{"formula": "LaPuCd2Sb2O2", "sg": "P4mm", "xc": "r²SCAN", "modulus of the Pu atomic spin moment with SO coupling [μ_B]": 4.23}
{"formula": "Fr2RbPdF6 (francium rubidium palladium fluoride)", "sg": "I4/mmm, #139", "xc": "r²SCAN", "modulus of the Pd atomic spin moment with SO coupling [μ_B]": 0.60}